Y2WC2 (P42/mnm) by r²SCAN => reflectance (450 nm) 38 %, reflectance (550 nm) 42 %, reflectance (633 nm) 47 %, reflectance (650 nm) 48 %
Ba₂SrZn₆ (#191) by r²SCAN => reflectance (450 nm) 47 %, reflectance (550 nm) 66 %, reflectance (633 nm) 67 %, reflectance (650 nm) 68 %
SrCaCu₂Sb₂ (#164) by r²SCAN => reflectance (450 nm) 52 %, reflectance (550 nm) 54 %, reflectance (633 nm) 50 %, reflectance (650 nm) 49 %
La₃SbPN (#11) by r2SCAN+rVV10 => reflectance (450 nm) 34 %, reflectance (550 nm) 34 %, reflectance (633 nm) 34 %, reflectance (650 nm) 34 %
GdPo (#187) by r2SCAN+rVV10 => reflectance (450 nm) 34 %, reflectance (550 nm) 35 %, reflectance (633 nm) 34 %, reflectance (650 nm) 34 %
Ca3Ir4Si4 (I-43m) by r²SCAN => reflectance (450 nm) 38 %, reflectance (550 nm) 34 %, reflectance (633 nm) 42 %, reflectance (650 nm) 45 %
Sc3Ni3Zn (Cmcm) by r²SCAN => reflectance (450 nm) 52 %, reflectance (550 nm) 52 %, reflectance (633 nm) 54 %, reflectance (650 nm) 54 %
Sr₃Pt₂Au (#65) by r²SCAN => reflectance (450 nm) 52 %, reflectance (550 nm) 51 %, reflectance (633 nm) 55 %, reflectance (650 nm) 55 %
Ca₄Pt₂Au (#166) by r²SCAN => reflectance (450 nm) 42 %, reflectance (550 nm) 43 %, reflectance (633 nm) 45 %, reflectance (650 nm) 49 %
BaZr2As2O (P4/mmm) by r²SCAN => reflectance (450 nm) 36 %, reflectance (550 nm) 29 %, reflectance (633 nm) 29 %, reflectance (650 nm) 30 %
AgAl₆ (#148) by r²SCAN => reflectance (450 nm) 85 %, reflectance (550 nm) 83 %, reflectance (633 nm) 81 %, reflectance (650 nm) 80 %
Ti3Mn2Ag (P4/mmm) by r²SCAN => reflectance (450 nm) 59 %, reflectance (550 nm) 60 %, reflectance (633 nm) 54 %, reflectance (650 nm) 53 %
SrZr₂Pt₂ (#139) by r²SCAN => reflectance (450 nm) 44 %, reflectance (550 nm) 43 %, reflectance (633 nm) 41 %, reflectance (650 nm) 40 %
LaGa₂Sn (#123) by r²SCAN => reflectance (450 nm) 67 %, reflectance (550 nm) 74 %, reflectance (633 nm) 74 %, reflectance (650 nm) 73 %
AsSe5 (Cm) by r2SCAN+rVV10 => reflectance (450 nm) 47 %, reflectance (550 nm) 42 %, reflectance (633 nm) 43 %, reflectance (650 nm) 42 %
Sc₅HfAs₆ (#12) by r²SCAN => reflectance (450 nm) 41 %, reflectance (550 nm) 42 %, reflectance (633 nm) 40 %, reflectance (650 nm) 40 %
PaAs₂ (#129) by r²SCAN => reflectance (450 nm) 52 %, reflectance (550 nm) 58 %, reflectance (633 nm) 53 %, reflectance (650 nm) 53 %
Mg₂In₃Sn₃ (#47) by r²SCAN => reflectance (450 nm) 85 %, reflectance (550 nm) 84 %, reflectance (633 nm) 83 %, reflectance (650 nm) 83 %
Ni2AuGa (P4/mmm) by r²SCAN => reflectance (450 nm) 53 %, reflectance (550 nm) 58 %, reflectance (633 nm) 63 %, reflectance (650 nm) 63 %
Sr₂Zn₄Sn₃Bi (#115) by r²SCAN => reflectance (450 nm) 58 %, reflectance (550 nm) 59 %, reflectance (633 nm) 56 %, reflectance (650 nm) 55 %
PdCu6Au (P-6m2) by r²SCAN => reflectance (450 nm) 58 %, reflectance (550 nm) 65 %, reflectance (633 nm) 68 %, reflectance (650 nm) 69 %
BaAuGa (#198) by r²SCAN => reflectance (450 nm) 50 %, reflectance (550 nm) 47 %, reflectance (633 nm) 50 %, reflectance (650 nm) 51 %
Sc3NiPd2 (P4/mmm) by r²SCAN => reflectance (450 nm) 28 %, reflectance (550 nm) 39 %, reflectance (633 nm) 50 %, reflectance (650 nm) 51 %
Hf₄GaC₂Te (#187) by r²SCAN => reflectance (450 nm) 41 %, reflectance (550 nm) 45 %, reflectance (633 nm) 53 %, reflectance (650 nm) 54 %